At the r2SCAN meta-GGA level, the Mg_Hf-C_O associate in baddeleyite-type hafnium(IV) oxide (charge 0, at a 3-fold site of O, C1 symmetry, local vibrational mode: the only one, mainly a stretch of O-C) shows a fractional contribution of the defect's carbon atom to the kinetic energy of the mode of 0.61 and a modal KE fraction (O neighbour, 1.33 Å from defect C) of 0.39. At the DFT (PBEsol) level, La substituting for Al in amorphous Al₂O₃ sandwiched between Ru(0001) electrodes (mixed O/Ru site (3 O, 2 Ru), 2.8 Å from the electrode's outermost plane at interface 1, 10.5×10¹³ cm⁻²) (remark: one site in one model; the defect moves or rebonds away from this site; includes another atom's leaving its site; not checked against measurements) shows a formation energy at the electrode's Fermi level (against double hcp La and fcc Al) of -0.32 eV. According to ωB97M-V//PBE0-D3(BJ), the gas-phase reaction TeH(NHMe) → Te + MeNH2 (remark: not checked against measurements; the products need a change of spin) has a Δ‡H at 298 K (one step) of 150.1 kJ/mol, a Gibbs free energy of activation at 298 K and 1 bar (one step) of 151 kJ/mol, a Gibbs free energy of activation at 500 K and 1 bar (one step) of 152 kJ/mol and a Gibbs free energy of activation at 700 K and 1 bar (one step) of 153 kJ/mol. At the r2SCAN+rVV10//rev-vdW-DF2 level, hydrogen loss from adsorbed CH₂NH (CH₂NH* → CH₂N* + H*) on the Mo/Si-terminated (110) slab of tetragonal MoSi₂ (remark: the same calculation in rev-vdW-DF2 missed its lab check) shows an activation energy (Ea) relative to the adsorbed reactant state of 1.66 eV and a transition-state level on the energy profile, with the gas-phase reactant as zero of -0.73 eV.